crystal, case, theory, remark, result
N_O defect in a-In-Ga-O (In/Ga = 2/1), "Fermi level at E_c, μ referenced to ½E[N2] and ½E[O2]", r²SCAN, "a learned potential made the glass; not checked against measurements, and a related check on crystals missed; a single hole may be bound too weakly", standard deviation over sites of the formation energy (charge 0) 0.14 eV
the aqueous cleavage of the Si-N bond of Si(NH2)3-NHSi(CH3)3 (a cluster model of SiCN) by water (helped by H3PO4), "3 further explicit waters, etchant at 1 mol/L, a second alternative to the lowest path found, associative path", ωB97M-V/C-PCM//B3LYP-D4, this method missed its lab check; ωB97M-V's Si-N barriers are far below those from measured etch rates, Gibbs energy barrier at 25 °C (largest rise from the reactants or any minimum reached first) 86.9 kJ/mol
the aqueous oxidation of the Ge-H bond of Ge(OH)3-H by HO2⁻, "3 further explicit waters, etchant at 1 mol/L, multistep oxidation", PBE0-D3(BJ)/SMD//B3LYP-D4, this method missed its lab check, "Gibbs energy of the reactant complex relative to the separated reactants (25 °C) -6.4 kJ/mol; Gibbs energy of the first transition state relative to the separated reactants (Ge-O forms, 25 °C) 19.4 kJ/mol; Gibbs energy of the intermediate relative to the separated reactants (adduct, 25 °C) 1.7 kJ/mol; Gibbs energy of the second transition state relative to the separated reactants (H-O forms, Ge-H breaks and O-O breaks, 25 °C) 78.9 kJ/mol; Gibbs energy of the product complex relative to the separated reactants (25 °C) -372.6 kJ/mol"
reaction SiHClBr(g) + e⁻ → SiClBr⁻(g) + H(g), -, CCSD(T)//ωB97X-D3(BJ), not checked against measurements, thermochemical threshold energy at 0 K 0.68 eV